Computed values

Formula; Symmetry; Theory; Remark; Result
Cr2SnO5; Cmcm; r²SCAN+U+rVV10; -; ΔEf -2.12 eV/atom
K2Mn7Fe4O20(OH)2; P-1, No. 2; r²SCAN+U; -; "crystallographic density Dx 4.58 g/cm3; energy relative to competing phases 16 meV/atom"
indium sulphide (In2S3); Cc, No. 9; r²SCAN+rVV10; -; total magnetic moment per atom 0.00 μB per atom
Bi2PdHfSe6; P1, No. 1; r²SCAN+rVV10; -; calculated Eg 0.00 eV
Mn2Ir5AlB2; P4/mbm; r²SCAN; -; "crystallographic density Dx 14.68 g/cm3; energy relative to competing phases -52 meV/atom; cohesive energy Ec 6.38 eV/atom; N(EF) 0.25 per eV per atom"
AlSbSiO6; P3, No. 143; r²SCAN+rVV10; -; atomic volume 12.1 Å³/atom
Sc16RuGa6Al9; Fm-3m, No. 225; r²SCAN; -; bulk modulus 86 GPa
Ag2CdGeTe4; P-42m; r²SCAN+rVV10; -; ΔEf -0.14 eV/atom
Ba2ZnO3; C2/c; r²SCAN; -; "modulus of elasticity in shear 37 GPa; Young's modulus (Y) 96 GPa"
Ti5Co2AuC5; Pmma, No. 51; PBEsol; -; "crystallographic density Dx 7.33 g/cm3; energy relative to competing phases 69 meV/atom; N(EF) 0.42 per eV per atom"
B5O3N3; Cc, No. 9; r²SCAN; -; "crystallographic density Dx 2.21 g/cm3; energy relative to competing phases 29 meV/atom; cohesive energy Ec 6.77 eV/atom"
V2NiCu; Pm, No. 6; r²SCAN; -; total magnetic moment per atom 0.02 μB per atom
MgFeIn4O8; P222_1, No. 17; r²SCAN+U; the magnetic order is undecided; "largest atom-resolved magnetic moment 3.48 μ_B; net magnetization 0.00 T; spin polarization ratio at the Fermi energy (absolute value) 0.00 %; E(lowest non-FM order) − E(FM) -3 meV per magnetic atom"
Sm2Au9Al14; I4/mmm, No. 139; r²SCAN; -; ΔEf -0.61 eV/atom
Co2AlSi2; P3m1, No. 156; r²SCAN; -; total magnetic moment per atom 0.00 μB per atom
YZrAsS5; P21; r²SCAN+rVV10; -; atomic volume 20.4 Å³/atom